Compound	Space group	Theory	RPA formation energy per N atom [eV]
ZnLiBN<sub>2</sub>	I-4m2	derived from the RPA on formation and cohesion (on PBEsol's orbitals)	-1.61
Li<sub>7</sub>Ca<sub>2</sub>CuN<sub>4</sub> (lithium calcium copper nitride)	Imm2	derived from the RPA on formation and cohesion (on PBEsol's orbitals)	-1.78